DFT results

* NbPCl (P-6m2), at 6 GPa: DFT-PBE density of states within about 0.4 eV of the Fermi level 0.588 states/eV per atom